{"formula": "hexagonal BeNaSb", "sg": "P-6m2, No. 187", "xc": "DFT-r2SCAN", "remark": "doubtful", "electron effective mass [electron masses]": 0.37}
{"formula": "trigonal InGeCrF6", "sg": "P3, No. 143", "xc": "DFT (LDA)", "electron effective mass [electron masses]": 1.51}
{"formula": "monoclinic ordered BeHgSe1.5S0.5", "sg": "Pm, No. 6", "xc": "DFT-r2SCAN", "electron effective mass [electron masses]": 0.16}
{"formula": "monoclinic ZnCdMgSe3", "sg": "Cm, No. 8", "xc": "mTASK", "electron effective mass [electron masses]": 0.22}
{"formula": "cubic CdSrRb2Cl6", "sg": "Fm-3m, No. 225", "xc": "DFT-r2SCAN", "electron effective mass [electron masses]": 0.41}
{"formula": "cubic ordered NaCaAs0.25P0.75", "sg": "P-43m, No. 215", "xc": "DFT-PBEsol", "electron effective mass [electron masses]": 0.54}
{"formula": "rhombohedral ordered Mg0.2Zn0.8S0.2Se0.8", "sg": "R3m, No. 160", "xc": "PBEsol+U", "electron effective mass [electron masses]": 0.13}
{"formula": "orthorhombic ordered HgBr0.25Cl1.25I0.5", "sg": "Fmm2, No. 42", "xc": "HSE06+D3(BJ)", "remark": "doubtful: it relaxed to a cell whose proportions differ from the given one's by over 8%", "electron effective mass [electron masses]": 0.27}
{"formula": "orthorhombic ordered Mg0.5Cd0.25Zn0.25Se0.75S0.25", "sg": "Amm2, No. 38", "xc": "r²SCAN+D3(BJ)-ATM", "electron effective mass [electron masses]": 0.18}
{"formula": "tetragonal Al6P3As2Sb", "sg": "P-4m2, No. 115", "xc": "DFT-r2SCAN", "electron effective mass [electron masses]": 0.29}
{"formula": "trigonal Ca2SrN2", "sg": "P-3m1, No. 164", "xc": "DFT-PBEsol", "electron effective mass [electron masses]": 0.26}
{"formula": "triclinic ScInLi2Se3S", "sg": "P1, No. 1", "xc": "DFT-r2SCAN", "electron effective mass [electron masses]": 0.80}